RPBE gives N interstitial at the coincidence-site interface between Si-terminated CoSi₂(111) and Ta-terminated WC-type TaN(0001) (areal solute density 1/0.86 nm⁻², commensurate 7:12 surface cells, θ = 10.9°, ε(TaN) = -2.2%, -2.2%) (remark: the same calculation in r2SCAN missed its lab check; an idealized interface, with no sites tried inside the TaN; the conductor would break within itself first) a Rice-Wang change in the work of separation per solute atom (negative if embrittling) (solute on the CoSi2 fracture surface) of 0.76 eV.
rev-vdW-DF2//r²SCAN+rVV10 predicts that the etch step (*O)SiF3 + HCl(g) + NH3(g) → *OH + NH3(g) + SiClF3(g) (HCl breaking the last Si-O back bond, with NH3 as the proton's relay; once the site has reacted with 2 HF) on α-cristobalite SiO2(101) with 4.9 single silanols per nm² (1.63 nm² cell) (remark: r2SCAN+rVV10 missed its lab check on barriers; a higher saddle may lie on the way; the saddle covers only a later part of the step; the saddle covers only part of the step) has a reverse barrier (from an intermediate) of 0.47 eV.
r²SCAN molecular dynamics predicts that one impact of a neutral 25 eV O atom on clean (0001)-oriented ruthenium surface (impact along the surface normal, target point offset 0.1 Å from the highest Ru, initial lateral distances 0.10 Å to top Ru and 1.48 Å to subsurface Ru (2.0 Å deep), substrate temperature 0 K, depths referenced to the highest host atom, positive inward) (remark: the pseudopotentials make the closest collision's repulsion too high; one trajectory, not a mean) has a depth of the projectile (at 0.5 fs) of -3.06 Å, a depth of the projectile (at 4.1 fs) of -2.43 Å, a depth of the projectile (at 7.6 fs) of -1.80 Å, a depth of the projectile (at 11.9 fs) of -1.11 Å, a depth of the projectile (at 12.5 fs) of -1.08 Å and a depth of the projectile (at 17.8 fs) of -1.64 Å.
ωB97M-V/C-PCM//B3LYP-D4 predicts that the oxidation of the Si–Si bond in the silicon cluster model SiH(SiH₃)F-SiH₃ by HO₂⁻ in aqueous solution (3 additional explicit water molecules, 1 M etchant, stepwise oxidation) (remark: this method missed its lab check; another of the molecules may react from a side branch more easily) has a Gibbs energy barrier at 25 °C (largest rise from the reactants or any minimum reached first) of 31.0 kJ/mol and a log10 of the Eyring rate per bond in s⁻¹ (25 °C, 1 mol/L of etchant) of 7.4.
r²SCAN+rVV10 gives the reaction Si(SiH3)4(g) + H* → Si(SiH3)3* + SiH4(g) (exchange with a surface group; the two bonds swap partners) at a surface Si atom on H-terminated Si(001)-(2×1) (2.36 nm² supercell) a length of the new Si-Si bond in the product of 2.36 Å.
PBE0-D3(BJ)//ωB97X-D3(BJ) predicts that Fe(C₄H₆)⁻ formation from gaseous Fe(C₆H₆)(C₄H₆) by electron-induced dipolar dissociation with loss of C₆H₆⁺ (ligand: butadiene) (remark: not checked against measurements; the double hybrid and the other functionals disagree; a ground state's spin is unsure) has a thermochemical threshold energy at 0 K of 9.99 eV.
r²SCAN ΔSCF on r²SCAN+rVV10 geometries gives a surface Ge atom (bonded to 3 Ge, and to Si of the adsorbate; 0.1 Å above the adsorbate-free surface's top heavy atom) beside the adsorbed product of the step Ge-H* + SiH2(NEt2)2 → Ge-SiH2(NEt2)* + HNEt2 on Ge(100)-(2×1), with one H on each dimer atom (coverage 0.78 per nm²) (remark: its lab check passed, but had no case like this; a 3p hole stands in for the 3d one; the product may have lower forms) a core-level Ge 3d5/2 binding energy (from the vacuum level of the adsorbate-free surface, calibrated to one measured line) of 33.51 eV, a core-level Ge 3d5/2 binding-energy shift (relative to the substrate's own line) of -0.14 eV, an initial-state part of the Ge 3d5/2 shift (relative to the substrate's own line) of -0.22 eV and a final-state (screening) part of the Ge 3d5/2 shift (relative to the substrate's own line) of 0.08 eV.
HSE06 on r²SCAN+rVV10 geometries gives the planar-constrained layered hexagonal phase of Al₀.₆₇Sc₀.₃₃N with 4.17% of the cations replaced by Hf and 4.17% of the anions by C (no applied stress, one SQS realization with cell contents Al₃₀Sc₁₆Hf₂C₂N₄₆) (remark: not checked against measurements) an energy relative to the wurtzite phase of 73.3 meV per formula unit.